DFT results

crystal & symmetry & system & method & remark & density of states within about 0.2 eV of the Fermi level [states/eV per atom] \\
\hline
GeSeTe & No. 25 & two-dimensional crystal, 5L & r2SCAN+D3(BJ) & - & 0.270 \\
ScTeSe & No. 63 & (010) surface plane, 21.7 Å slab & DFT-r2SCAN & doubtful & 0.575 \\
TiAl6 & C2/m & - & DFT-r2SCAN & - & 0.617 \\
Ni2AgCu5 & Pmm2 & (110) surface, 6.2 Å film & DFT-HSE06 & - & 0.300 \\
Mg$_{2}$Ir$_{3}$Sb & No. 164 & (10$\bar{1}$0) surface plane, 7.7 Å slab & DFT-r2SCAN & - & 0.582 \\
Pd$_{6}$Ga$_{8}$Al & No. 148 & (0001) surface plane, 10.3 Å slab & DFT-r2SCAN & doubtful & 0.395 \\
CrIrNi & - & (010) film, about 8 Å thick (on the ordered crystal's own axes), with V for the outermost Cr & DFT-HSE06 & - & 0.559 \\
SrScSn & No. 129 & (100) surface plane, 4.8 Å slab & WC & - & 1.794 \\
Sr$_{2}$Au$_{3}$Al$_{6}$ & No. 189 & (10$\bar{1}$0) surface plane, 6.9 Å slab & DFT-PBEsol & doubtful & 0.616 \\
ZrAsS & No. 71 & (100) surface plane, 5.4 Å slab & r2SCAN+SOC & doubtful & 0.349 \\
W$_{8}$Mo & No. 139 & (110) surface plane, 6.7 Å slab & DFT-HSE06 & - & 0.672 \\
Y$_{2}$ZnAl & No. 225 & (110) surface plane, 12.6 Å slab & mBEEF & - & 0.894 \\
Mg$_{5}$Cu & No. 189 & - & DFT-HSE06 & - & 0.240 \\
CaCuSn & No. 189 & (10$\bar{1}$0) surface plane, 19.1 Å slab & DFT-r2SCAN & - & 0.467 \\
RhAg8 & I4/mmm & - & DFT-PBEsol & - & 0.393 \\
Au$_{2}$In$_{2}$Bi & No. 36 & - & DFT-r2SCAN & - & 0.310 \\